Simulation summary

When AgLi2S3SeV (Cm, no. 8) is calculated with SCAN, the E_onset (α = 10 μm⁻¹) is 2.018 eV, the 589 nm reflectivity is 22.98 %, the optical constant n at 589 nm is 2.687, the absorption index k at 589 nm is 0.601, the optical constant n at 193 nm is 1.694 and the absorption index k at 193 nm is 0.521. Experimentally, TeO2 (phase not stated) has a refractive index of 2.35 (visible). When TeO2 (Pmc21) is calculated with mTASK, the E_onset (α = 10 μm⁻¹) is 5.020 eV, the 589 nm reflectivity is 11.43 %, the optical constant n at 589 nm is 2.021, the absorption index k at 589 nm is 0.000, the optical constant n at 193 nm is 2.437 and the absorption index k at 193 nm is 1.175. When B3Ga2P5 (Cm, no. 8) is calculated with DD-r2SCANH, the E_onset (α = 10 μm⁻¹) is 3.682 eV, the 589 nm reflectivity is 27.73 %, the optical constant n at 589 nm is 3.225, the absorption index k at 589 nm is 0.011, the optical constant n at 193 nm is 3.089 and the absorption index k at 193 nm is 3.420. We ran r²SCAN on CsF6GeNa (C2, no. 5) and found that its E_onset (α = 10 μm⁻¹) is 8.063 eV, its 589 nm reflectivity is 2.524 %, its optical constant n at 589 nm is 1.378, its absorption index k at 589 nm is 0.000, its optical constant n at 193 nm is 1.478 and its absorption index k at 193 nm is 0.000. We ran HSE on ZnCd4Se2S3 (C2) and found that its E_onset (α = 10 μm⁻¹) is 3.643 eV, its 589 nm reflectivity is 19.16 %, its optical constant n at 589 nm is 2.555, its absorption index k at 589 nm is 0.062, its optical constant n at 193 nm is 2.698 and its absorption index k at 193 nm is 1.428. When Al4C3 (R-3m) is measured, the refractive index is 2.7 (at 589 nm, single value). We ran r2SCAN0 on Al4C3 (C2/m, no. 12) and found that its E_onset (α = 10 μm⁻¹) is 5.097 eV, its 589 nm reflectivity is 19.03 %, its optical constant n at 589 nm is 2.548, its absorption index k at 589 nm is 0.000, its optical constant n at 193 nm is 3.937 and its absorption index k at 193 nm is 1.306. We ran LC-ωPBE on NaTeAsO5 (P-1) and found that its E_onset (α = 10 μm⁻¹) is 10.01 eV, its 589 nm reflectivity is 5.485 %, its optical constant n at 589 nm is 1.612, its absorption index k at 589 nm is 0.000, its optical constant n at 193 nm is 1.721 and its absorption index k at 193 nm is 0.000. When Mg2Al3GaGe2N8 (Cm) is calculated with GGA-PBEsol, the E_onset (α = 10 μm⁻¹) is 3.750 eV, the 589 nm reflectivity is 17.52 %, the optical constant n at 589 nm is 2.436, the absorption index k at 589 nm is 0.091, the optical constant n at 193 nm is 2.795 and the absorption index k at 193 nm is 1.320. When Rb2Cs2Au8AsP3 (C222) is calculated with HSE, the E_onset (α = 10 μm⁻¹) is 1.982 eV, the 589 nm reflectivity is 38.75 %, the absorption index k at 589 nm is 0.913, the optical constant n at 193 nm is 1.431 and the absorption index k at 193 nm is 1.036. We ran GGA-PBEsol on Cu2CdGeS4 (I-42m) and found that its E_onset (α = 10 μm⁻¹) is 1.521 eV, its 589 nm reflectivity is 27.27 %, its optical constant n at 589 nm is 2.874, its absorption index k at 589 nm is 0.893, its optical constant n at 193 nm is 2.254 and its absorption index k at 193 nm is 1.910. When NbO10Ta2V (P-4m2, no. 115) is calculated with r²SCAN, the E_onset (α = 10 μm⁻¹) is 3.340 eV, the 589 nm reflectivity is 17.05 %, the optical constant n at 589 nm is 2.406, the absorption index k at 589 nm is 0.000, the optical constant n at 193 nm is 2.084 and the absorption index k at 193 nm is 1.422. When MoSiGe (P3212) is calculated with HSE, the E_onset (α = 10 μm⁻¹) is 1.460 eV, the 589 nm reflectivity is 56.25 %, the optical constant n at 193 nm is 2.909 and the absorption index k at 193 nm is 3.607. When Cd2Ta2O7 (C2/m) is calculated with GGA-PBEsol, the E_onset (α = 10 μm⁻¹) is 3.963 eV, the 589 nm reflectivity is 12.15 %, the optical constant n at 589 nm is 2.070, the absorption index k at 589 nm is 0.000, the optical constant n at 193 nm is 2.185 and the absorption index k at 193 nm is 0.900. We ran GGA-PBEsol on Ag2HgSiSe2Te2 (Aem2) and found that its E_onset (α = 10 μm⁻¹) is 1.385 eV, its 589 nm reflectivity is 34.13 %, its absorption index k at 589 nm is 1.357, its optical constant n at 193 nm is 1.685 and its absorption index k at 193 nm is 1.942. When Al3As5Ga3P (R3, no. 146) is calculated with HSE, the E_onset (α = 10 μm⁻¹) is 3.126 eV, the 589 nm reflectivity is 27.09 %, the optical constant n at 589 nm is 3.171, the absorption index k at 589 nm is 0.029, the optical constant n at 193 nm is 1.919 and the absorption index k at 193 nm is 3.026. We ran r²SCAN on O7SSn4 (R3, no. 146) and found that its E_onset (α = 10 μm⁻¹) is 3.293 eV, its 589 nm reflectivity is 18.14 %, its optical constant n at 589 nm is 2.462, its optical constant n at 193 nm is 2.101 and its absorption index k at 193 nm is 0.903.